First-principles data

G₀W₀@r2SCAN (with r2SCAN's spin-orbit coupling added) run on Sc2O2Te in C2/c, #15 finished: computed least direct gap by G0W0 with spin-orbit coupling = 2.94 eV, computed excess of the least direct gap over the band gap by G0W0 with spin-orbit coupling = 0.68 eV